Simulation summary

When Ag2InGaS4(101) surface (space group #82) (S termination above Ga, from the bulk band edges) is calculated with r2SCAN, the E_vac − E_VBM is 6.09 eV.